DFT results

When Nb2P2SeS (C2) is calculated with DFT-PBE (remark: doubtful: the average over energy may be far from the value at the Fermi level itself, and can even change the other way), the density of states within about 0.4 eV of the Fermi level is 0.512 states/eV per atom.
When a sheet of Ta2Se3S is calculated with PET-OMat-S (machine-learned potential) (remark: doubtful: the cell and its end members may not have kept one structure), the energy of mixing from TaS2 and TaSe2 as such sheets is -3.833 meV/atom.
We ran DFT-PBEsol on an orthorhombic Y<sub>4</sub>InN<sub>5</sub>(010) slab (Immm, no. 71) (9.7 Å film) and found that its mean distance to the nearest neighbour is 2.332 Å, its distance between the film's outermost nuclei is 7.267 Å and its shortest distance between two atoms is 2.303 Å.
When an orthorhombic copper(II) sulfide(001) slab (13.7 Å film) is calculated with DFT-PBE, the density of states within about 0.2 eV of the Fermi level is 0.231 states/eV per atom.